{"compound": "Na3AuH4", "space_group": "Pmn21", "method": "DFT-r2SCAN", "mean Bader effective charge QB of Na [e]": 0.83, "mean Bader effective charge QB of Au [e]": -0.51, "mean Bader effective charge QB of H [e]": -0.49}